1. Mo atom dissolved interstitially in amorphous Ta3N5, charge +3, mean over cells' lowest sites: DFT (r2SCAN) (remark: a learned potential made the glass) Bader charge of Mo 1.90 e, net spin moment 1 μB
2. RuAl (ruthenium aluminide) (No. 221), vacancy-mediated migration of Mo, starting from Mo on Ru's site and a vacancy of Ru, whose lowest pair has Mo moved to Al's site: DFT (r2SCAN) Bader charge of Mo (at the transition state) 0.50 e, magnetic moment of Mo (at the transition state) 0 μB, relaxation volume (at the transition state) 9.7 Å³, shortest Mo-Ru distance (at the transition state) 2.35 Å, shortest Mo-Al distance (at the transition state) 2.77 Å
3. clean Mo(110) surface, surface Mo atom (bonded to 10 Mo, and to C of the adsorbate; level with the adsorbate-free surface's top heavy atom; one of 2 alike) beside intact adsorbed RuCp2, coverage 0.89 per nm²: r2SCAN on r2SCAN+rVV10 geometries (remark: partly dissociated, with a bond stretched by over 18%) Bader charge of Mo (ground state) 0.07 e, Bader charge of Mo (with the core hole, counting its charge) -0.37 e, range of the initial-state Mo 3d5/2 shifts over the like atoms (highest less lowest) 0.08 eV
4. Mo atom dissolved interstitially in amorphous As2Se3, charge +1, mean over cells' lowest sites: DFT (r2SCAN) (remark: a learned potential made the glass; the guest binds to a flaw of the glass in some cells) Bader charge of Mo 1.11 e, net spin moment 1 μB